Computed values

Calculations on a Rh-for-Si substitution in cubic cobalt monosilicide (CoSi) [#198] with PBEsol (remark: it's magnetic in only some functionals) yield an on-site magnetic moment of the Rh point defect, component along the net moment of the supercell of 0.00 Bohr magnetons.